* dissociation of adsorbed NH<sub>3</sub> into adsorbed NH<sub>2</sub> and H on F-precovered Ir(111) (7.8 F atoms per nm²), A = 1.03 nm²: r2SCAN+rVV10//rev-vdW-DF2 (remark: not checked against measurements) reaction energy relative to isolated adsorbed species, without coadsorbate interactions 1.25 eV
* bare Ru(0001), reaction RuO4 → RuO3* + O* at a full inhibitor layer of pivalic acid (bound by tBuCOOH → C5H9O2* + ½ H2; 3.8 per nm²), 1.57 nm² cell: rev-vdW-DF2//r2SCAN+rVV10 (remark: not checked against measurements; the inhibitors move aside, over an unknown barrier) reaction energy from the separated reactants to the adsorbed products -4.88 eV
* GaAs(110), with one OH on each top Ga and one H on each top As, etch step *Ga + *AsH2 + HF(g) → *Ga-F + AsH3(g) (HF turning AsH2 into AsH3; once the site has reacted with 1 HF), 1.35 nm² cell: ωB97M-V//r2SCAN+rVV10 (remark: not checked against measurements; a surface atom is also pulled from its site; the surface is metastable, as it has a lower form) net reaction energy including product desorption, relative to the separated reactants -0.24 eV, energy of the adsorbed products relative to the separated reactants, before desorption 0.14 eV
* reaction Ni(EtCp)* → Ni* + (EtCp)* on Ni-terminated δ-Ni2Si(100) (axes b < a < c): optB88-vdW//rev-vdW-DF2 (remark: this method puts whole depositions too far uphill) reaction energy relative to isolated adsorbed species, without coadsorbate interactions 0.22 eV
* the reaction MoOCl2* → MoOCl* + Cl* on Mo/Si-terminated tetragonal MoSi2(110): r2SCAN+rVV10//rev-vdW-DF2 (remark: this method puts whole depositions too far uphill) reaction energy relative to isolated adsorbed species, without coadsorbate interactions 0.05 eV
* Mo(321) surface reaction cyclo[CH<sub>2</sub>CH<sub>2</sub>CH<sub>2</sub>CHCHCH]* → 1,3-cyclohexadiene* + H*, chd: 1,3-cyclohexadiene: RPBE//rev-vdW-DF2 (remark: not checked against measurements) reaction energy relative to isolated adsorbed species, without coadsorbate interactions -0.47 eV
* non-crystalline HfO<sub>2</sub> with 6.7 surface OH groups per square nanometer, reaction [C2H5O]* + Hf(NMe2)4 → NMe2* + [C2H5O]Hf(NMe2)3 (Hf(NMe2)4 = tetrakis(dimethylamido)hafnium) at a full inhibitor layer of ethanol (bound by EtOH + OH* → C2H5O* + H2O; 5.9 per nm²), less one molecule per cell,, supercell area of 1.19 nm²: ωB97M-V//r2SCAN+rVV10 (remark: not checked against measurements; one patch of a glass that a learned potential made) reaction energy from the separated reactants to the adsorbed products -0.66 eV, energy of the separated products relative to the separated reactants 0.28 eV
* surface reaction Al(C<sub>2</sub>H<sub>5</sub>)<sub>3</sub>I(ads) + TaI<sub>4</sub>(ads) → Al(C<sub>2</sub>H<sub>5</sub>)<sub>2</sub>I(ads) + Ta(C<sub>2</sub>H<sub>5</sub>)I<sub>4</sub>(ads) on Al-terminated Al<sub>3</sub>Ta(110): optB88-vdW//rev-vdW-DF2 (remark: this method puts whole depositions too far uphill) reaction energy relative to isolated adsorbed species, without coadsorbate interactions 0.59 eV
* dissociation of adsorbed HCOOH into adsorbed HCOO and H on Cl-precovered Rh(111) (6.0 Cl atoms per nm²), A = 1.01 nm²: RPBE//rev-vdW-DF2 (remark: not checked against measurements) reaction energy relative to isolated adsorbed species, without coadsorbate interactions 0.06 eV
* the reaction TiCpCl3* → TiCpCl2* + Cl* on Si-terminated TiSi(210) (axes b < c < a): r2SCAN+rVV10//rev-vdW-DF2 (remark: this method puts whole depositions too far uphill) reaction energy relative to isolated adsorbed species, without coadsorbate interactions -0.51 eV
* *SiHF<sub>2</sub> → *SiHF + *F on TaSi<sub>2</sub>(10-12) (Si-terminated): rev-vdW-DF2 (remark: not checked against measurements; the surface itself rearranges) reaction energy relative to isolated adsorbed species, without coadsorbate interactions -0.02 eV
* Al(N(CH<sub>3</sub>)<sub>2</sub>)2(Me-amd)(ad) → Al(N(CH<sub>3</sub>)<sub>2</sub>)(Me-amd)(ad) + N(CH<sub>3</sub>)<sub>2</sub>(ad) (NiAl(110) slab, Al/Ni termination), Me-amd: N,N'-dimethylacetamidinate: RPBE//rev-vdW-DF2 (remark: this method puts whole depositions too far uphill) reaction energy relative to isolated adsorbed species, without coadsorbate interactions -0.46 eV
* the reaction SiH2Cl2* → SiH2Cl* + Cl* on Ru/Si-terminated CsCl-type RuSi(110): r2SCAN+rVV10//rev-vdW-DF2 (remark: not checked against measurements) reaction energy relative to isolated adsorbed species, without coadsorbate interactions 0.38 eV
* CH<sub>3</sub>CHCH<sub>2</sub>(a) → CH<sub>3</sub>CHCH(a) + H(a) on TiN(100)-N/Ti: optB88-vdW//rev-vdW-DF2 (remark: not checked against measurements) reaction energy relative to isolated adsorbed species, without coadsorbate interactions 0.97 eV
* dissociation of adsorbed Al(N(CH3)2)Cl2 into adsorbed AlCl2 and adsorbed N(CH3)2 on Al/Ir-terminated IrAl(110): r2SCAN+rVV10//rev-vdW-DF2 (remark: this method puts whole depositions too far uphill) reaction energy relative to isolated adsorbed species, without coadsorbate interactions 0.39 eV
* CH<sub>2</sub>NH* dissociation to CHNH* and H* on the Mo/N termination of β-Mo<sub>2</sub>N(001): optB88-vdW//rev-vdW-DF2 (remark: not checked against measurements) reaction energy relative to isolated adsorbed species, without coadsorbate interactions 0.03 eV